At the vdW-DF-cx level, ordered Ta₀.₅Nb₀.₅S₂ [No. 187] shows a mass density of 5.85 g/cc, a decomposition energy (negative if stable) of 10 meV atom⁻¹ and a density of states at the Fermi energy of 0.84 per eV per atom.
At the the Boltzmann equation for a metal (on r2SCAN's electron-phonon coupling, with PBEsol's spin-orbit correction) level, Sn2 Y1 [No. 63] (spin-orbit: if heavy) shows a ρph(300 K) from r2SCAN with any SOC correction of 22.33 micro-ohm cm, a r2SCAN electron-phonon resistivity at room temperature in the lowest-resistivity direction, including any SOC correction of 16.06 micro-ohm cm, a r2SCAN electrical resistivity anisotropy ratio (max/min, including any SOC correction) of 2.06, a conduction-electron mean free path at room temperature calculated with r2SCAN plus any correction for spin-orbit interaction of 7.8 nm, a Drude relaxation time at room temperature of 9.1 fs and a ρ(300 K) for 8 nm × 8 nm wire (r2SCAN, SOC-corrected where applicable) of 30.4 micro-ohm cm.
According to DFT (r2SCAN), BaPb2 [P-3m1] has a mean atomic volume of 38.0 A^3/atom.
At the DFT (r2SCAN) level, Ag1 Ba2 Hf4 La1 O12 [No. 6] (temperature: 300) shows a r2SCAN-BTE phonon thermal conductivity at room temperature, maximised over all directions of 2.00 W/m·K, a directionally averaged lattice thermal conductivity κl at room temperature for a monoisotopic composition (Peierls–Boltzmann equation, r2SCAN) of 1.83 W/m·K, a Γ_4ph/Γ_total of heat-carrying phonons at room temperature (r2SCAN, BTE) of 15.3 %, a phonon mean free path at 50% cumulative lattice thermal conductivity at room temperature (BTE, r2SCAN) of 2.2 nm, a r2SCAN-BTE κl ∥ a at room temperature of 2.00 W/m·K and a κL along b at room temperature (r2SCAN, phonon BTE) of 1.63 W/m·K.
At the DFT (r2SCAN) level, Fe6 In1 La1 Pt2 Sb24 [No. 148] shows a modulus of rigidity (G) of 65 GPa and a Young's modulus E of 160 GPa.
According to linear response in r2SCAN, Ho8Th [I4/mmm] has a λep (r2SCAN) of 0.89.
According to a model fitted to full electron-phonon transport (PBEsol, on bands fitted to HSE06's), β-GaS [P63/mmc] has a peak directionally averaged thermoelectric power factor for electrons, predicted by a model fit to full matrix elements of 17 μW/(cm K²).
At the DFT (r2SCAN) level, a (110)-oriented surface of Hf4 N4 Sc1 [No. 87] shows a work function of 2.81 eV.
According to r2SCAN, Reuss's bound at 300 K, Ge4 Nd4 Pb1 Sn1 Zn12 [No. 25] has a BR (300 K, r2SCAN) of 70.6 GPa.
At the DFT (r2SCAN) level, Ti9Ge4Si3 [I-42m] (spin-orbit: if heavy) shows a r2SCAN electron-phonon resistivity at room temperature in the lowest-resistivity direction, including any SOC correction of 30.28 micro-ohm cm, a r2SCAN electrical resistivity anisotropy ratio (max/min, including any SOC correction) of 4.23, a phonon contribution to the resistivity at 77 K from Ziman's formula with the r2SCAN functional and any spin-orbit coupling (SOC) correction of 6.90 micro-ohm cm, a r2SCAN phonon-limited temperature coefficient of resistivity α at room temperature with any correction for spin-orbit coupling of 0.386 % per K, an electron transport relaxation time τtr at room temperature (Drude model, r2SCAN, incl. any SOC correction) of 19.7 fs and an ωp (r2SCAN + SOC correction, if any) of 2.01 eV.
At the DFT (r2SCAN) level, a (013)-oriented surface of Al1 Ge3 Ni8 [No. 6] (ISPIN = 1) shows a γ_surf of 1.67 J m-2.
At the hybrid DFT (HSE06) level, Ag1 In1 Mo2 O8 [No. 13] shows a mean atomic volume of 12.6 A^3/atom.